DFT results

HSEsol run on tetragonal Cs₇KPd₄I₂₄ in I4̄2m, no. 121 finished: magnetization M = 0.00 μ_B/atom
r2SCAN+rVV10 run on orthorhombic platinum monogermanide finished: magnetization M = 0.00 μ_B/atom
HSEsol run on monoclinic Mg₈Hg₈Cd₁₆OSe₃₁ in Cm, no. 8 finished: magnetization M = 0.00 μ_B/atom
r2SCAN meta-GGA run on hexagonal Rh₆Sn₅B₂ in P6̄2m, no. 189 finished: magnetization M = 0.00 μ_B/atom